Computed values

compound; symmetry; system; method; remark; substitutional energy [eV]
rhombohedral Y2InN; R-3m; point defect C_{N}, 1 in 7; OFR2; doubtful: it includes the strain energy of another functional's geometry; 2.46
orthorhombic Ru2Co3NiAl6; Pmmm; point defect Ge_{Al} (next to 6 Al, 4 Co, 2 Ni and 2 Ru), 1 in 12; r2SCAN; -; 0.95
tetragonal Hg2Zn2SeTe3; P-4m2; point defect In_{Zn}, 1 in 8; LDA; doubtful: it includes the strain energy of another functional's geometry; 0.75
alpha-quartz silica; P3_221; point defect Be_{Si}, 1 in 9; r2SCAN; -; 6.59
rhombohedral Li2AgTlCl6; R3; point defect Al_{Tl}, 1 in 4; PET-OMat-S+D3(BJ) (machine-learned potential); -; -3.19
trigonal NbTi2Si2C5; P3m1; point defect Ge_{C} (next to 3 Si and 1 Ti), 1 in 15; MACE-MPA-0 (machine-learned potential); -; 1.17
tetragonal La2NiAl4Ge2; I4/mmm; point defect Y_{La}, 1 in 8; PET-OMAD-S (machine-learned potential); -; 0.07
monoclinic GaAlP2; C2/m; point defect As_{P} (next to 2 Al, 1 Ga and 1 P), 1 in 16; PBEsol; -; 0.30
Mo3VS6Se2; Imm2; Te substituting for Se, 1 in 4; r2SCAN+D3(BJ)-ATM; -; 0.80
permingeatite (Cu3SbSe4); -; point defect Ta_{Sb}, 1 in 4; MACE-MPA-0 (machine-learned potential); -; -1.32
monoclinic In4GaAl2As7; Cm; point defect Sb_{As} (site 3 of 7), 1 in 21; r2SCAN+D3(BJ); doubtful: it includes the strain energy of another functional's geometry; 0.59
monoclinic MoPAs; C2/m; point defect Se_{P}, 1 in 12; HSE06; doubtful: it includes the strain energy of another functional's geometry; 0.98